Computed values

We ran HSE06 on Fe on Ga's site next to interstitial H in beta-Ga2O3 (C2/m) (charge 0, spin 2, on the Ga site with 6 O at a mean 2.00 Å, about C1 symmetry) and found that its total spin-up minus spin-down population of the Fe atoms is 3.71 electrons, its total spin-up minus spin-down population of the Ga atoms is 0.02 electrons, its total spin-up minus spin-down population of the H atoms is 0.00 electrons and its total spin-up minus spin-down population of the O atoms is 0.27 electrons. When a pair made of Mg at the Ga position and Fe at the Ga position (Mg_Ga–Fe_Ga) in wurtzite gallium mononitride (net charge 0, S = 2 spin state, roughly Cs-symmetric) is calculated with DD-PBE0 on HSE06 geometries, the total spin-up minus spin-down population of the Fe atoms is 3.61 electrons, the total spin-up minus spin-down population of the Ga atoms is 0.13 electrons, the total spin-up minus spin-down population of the Mg atoms is 0.00 electrons and the total spin-up minus spin-down population of the N atoms is 0.26 electrons.